* Y3Mg2Ir2PdZn (Amm2): r2SCAN meta-GGA V/N 20.2 Å3/atom
* tetragonal Rh2In2Ga (P4/mbm): r2SCAN meta-GGA V/N 17.4 Å3/atom
* hexagonal SnNbSe2 (P6_3/mmc): r2SCAN meta-GGA V/N 23.7 Å3/atom
* orthorhombic ZrNbN2 (Pbcm): r2SCAN meta-GGA V/N 11.3 Å3/atom
* tetragonal Cs2NiBr5 (I4mm): r²SCAN+U+rVV10 V/N 36.0 Å3/atom
* cubic YCu4In (F-43m): r2SCAN meta-GGA V/N 15.4 Å3/atom
* monoclinic Mn2PdTe4 (C2/m): r2SCAN meta-GGA V/N 24.6 Å3/atom
* monoclinic RbNiNpSe3 (P2_1/m): r²SCAN+rVV10 V/N 28.8 Å3/atom